| Crystal | Symmetry | System | Theory | Specific surface energy [J m⁻²] |
|---|---|---|---|---|
| Ag2CuSn | Pm | (010) surface, 6.9 Å film | MACE-MPA-0 (machine-learned potential) | 0.60 |